Simulation summary

[DFT (LDA)] Hf2ZrS6 in C2/m, +3% biaxial strain in the (001) plane, other dimensions held: calculated band gap = 0.8 eV
[DFT-PBE] HfZrSnSe6, sheet, +4.5% biaxial strain in its plane: calculated smallest direct gap = 0.870 eV
[DFT (LDA)] orthorhombic Pd3AlPb2I2 in Imm2: density of states within about 0.2 eV of the Fermi level = 0.325 states/eV per atom
[PET-MAD-S 1.6 (machine-learned potential)] orthorhombic PtNiGe2 in Pmc21, +2.4% (001) biaxial strain: volume = 15 Å³ per atom